Simulation summary

Task: estimate the LDA on r²SCAN+rVV10 geometries result for a t-Hf0.5Zr0.5O2 (101) slab in vacuum (P42/nmc, 6 cation layers) (indexed on a 3.6 × 3.6 × 5.2 Å cell, Hf and Zr in alternate planes, with 2 H2O taken up on each face, doped with 2 Y for Hf and 1 O vacancy per 45 Å² cell, dopants in the outermost cation layer at the face with the higher vacuum level before doping) (remark: not checked against measurements; sensitive to the arrangement of H).
Answer: vacuum-level shift on doping at the face where the level was initially higher minus that at the face where it was initially lower -1.53 eV

Task: estimate the LDA on r²SCAN+rVV10 geometries result for a Pca2_1 HfO2 (001) slab in vacuum (6 cation layers) (polar axis c, 1×2 cell, with 2 × (OH⁻ added on the positive face and H⁺ added on the negative face), doped with 2 N for O and 1 O vacancy per 52 Å² cell, dopants in the outermost cation layer at the polarization's positive face) (remark: not checked against measurements; includes a lasting rearrangement of the host; sensitive to the arrangement of H).
Answer: dopant-induced shift in the vacuum-level step ΔE_vac (P+ surface minus P− surface) 0.10 eV

Task: estimate the LDA on r²SCAN+rVV10 geometries result for a Pca2_1 Hf0.5Zr0.5O2 (100) slab in vacuum (6 cation layers) (P along the c axis, layer-ordered Hf/Zr with one cation species per plane, (1×2) in-plane cell, bare surfaces, 2 Dy on Hf sites and 1 O vacancy per 51 Å², dopants at the film centre) (remark: not checked against measurements; the doped film is only metastable; includes a rearrangement of a face; its sign can depend on which middle layer the dopants took).
Answer: vacuum-level shift on doping at the face where the level was initially higher minus that at the face where it was initially lower -0.38 eV

Q: What does PBEsol on r²SCAN+rVV10 geometries give for a free-standing (-111) film of 6 cation layers cut from monoclinic (P21/c) Hf0.5Zr0.5O2 (Hf and Zr in alternate planes, with 2 H2O taken up on each face, doped with 2 Gd for Hf and 1 O vacancy per 44 Å² cell, dopants in the second cation layer at the face with the higher vacuum level before doping) (remark: not checked against measurements; sensitive to the arrangement of H)?
A: The vacuum-level shift on doping at the face where the level was initially higher minus that at the face where it was initially lower is -0.43 eV.

Q: What does PBEsol on r²SCAN+rVV10 geometries give for a free-standing (001) film of 6 cation layers cut from polar orthorhombic (Pca21) ZrO2 (polar axis c, 1×2 cell, with 2 × (OH⁻ added on the positive face and H⁺ added on the negative face), doped with 2 Nd for Zr and 1 O vacancy per 53 Å² cell, dopants in the outermost cation layer at the polarization's negative face) (remark: not checked against measurements; sensitive to the arrangement of H)?
A: The dopant-induced shift in the vacuum-level step ΔE_vac (P+ surface minus P− surface) is -0.19 eV.

Q: What does r²SCAN on r²SCAN+rVV10 geometries give for a Pca2_1 ZrO2 (001) slab in vacuum (6 cation layers) (polar axis c, 1 by 2 cell, positive face plus 2 OH⁻, negative face plus 2 H⁺, Ce for Zr (1) per 53 Å² cell, middle-layer dopants) (remark: not checked against measurements; sensitive to the arrangement of H; its sign can depend on which middle layer the dopants took)?
A: The dopant-induced shift in the vacuum-level step ΔE_vac (P+ surface minus P− surface) is 0.22 eV.

Task: estimate the LDA on r²SCAN+rVV10 geometries result for a t-ZrO2 (101) slab in vacuum (P42/nmc, 6 cation layers) (indexed on a 3.6 × 3.6 × 5.2 Å cell, with 2 H2O taken up on each face, doped with 2 Y for Zr and 1 O vacancy per 45 Å² cell, dopants in the outermost cation layer) (remark: not checked against measurements; sensitive to the arrangement of H).
Answer: vacuum-level step change ΔΔE_vac (doped minus undoped, dopant side minus opposite side) -1.13 eV

Q: What does PBEsol on r²SCAN+rVV10 geometries give for a t-ZrO2 (101) slab in vacuum (P42/nmc, 6 cation layers) (indexed on a 3.6 × 3.6 × 5.2 Å cell, with 2 H2O taken up on each face, doped with 1 Si for Zr per 45 Å² cell, dopants in the second cation layer) (remark: not checked against measurements; sensitive to the arrangement of H)?
A: The vacuum-level step change ΔΔE_vac (doped minus undoped, dopant side minus opposite side) is 0.28 eV.

Task: estimate the LDA on r²SCAN+rVV10 geometries result for a Pca2_1 HfO2 (111) slab in vacuum (6 cation layers) (polar axis c, with 1 × (OH⁻ added on the positive face and H⁺ added on the negative face), doped with 1 Si for Hf per 45 Å² cell, dopants in the outermost cation layer at the polarization's positive face) (remark: not checked against measurements; sensitive to the arrangement of H).
Answer: dopant-induced shift in the vacuum-level step ΔE_vac (P+ surface minus P− surface) -0.28 eV

Q: What does PBEsol on r²SCAN+rVV10 geometries give for a Pca2_1 HfO2 (001) slab in vacuum (6 cation layers) (polar c axis, 1 × 2 in-plane cell, 2 OH⁻/H⁺ pairs (OH⁻ added to the positive face, H⁺ to the negative face), Al_Hf and F_O co-doping at 1 and 1 per 52 Å² cell, dopants in the middle layers) (remark: not checked against measurements; includes a rearrangement of a face; sensitive to the arrangement of H; its sign can depend on which middle layer the dopants took)?
A: The dopant-induced shift in the vacuum-level step ΔE_vac (P+ surface minus P− surface) is -1.57 eV.

Q: What does PBEsol on r²SCAN+rVV10 geometries give for a free-standing (001) film of 6 cation layers cut from polar orthorhombic (Pca21) Hf0.5Zr0.5O2 (polar axis c, Hf and Zr in alternate planes, 1×2 cell, with 2 × (OH⁻ added on the positive face and H⁺ added on the negative face), doped with 2 Sc for Hf and 1 O vacancy per 53 Å² cell, dopants in the outermost cation layer at the polarization's positive face) (remark: not checked against measurements; includes a lasting rearrangement of the host; sensitive to the arrangement of H)?
A: The dopant-induced shift in the vacuum-level step ΔE_vac (P+ surface minus P− surface) is 0.29 eV.

Task: estimate the LDA on r²SCAN+rVV10 geometries result for a Pca2_1 Hf0.5Zr0.5O2 (001) slab in vacuum (6 cation layers) (polarization parallel to c, Hf and Zr on alternate planes, 1×2 cell, 2 × (OH⁻ added at the polarization's positive face, H⁺ added at its negative face), 1 Ba substituting Hf and 1 O vacancy per 53 Å² cell, dopants in the outermost cation layer at the polarization's positive face) (remark: not checked against measurements; includes a lasting rearrangement of the host; sensitive to the arrangement of H).
Answer: dopant-induced shift in the vacuum-level step ΔE_vac (P+ surface minus P− surface) 0.19 eV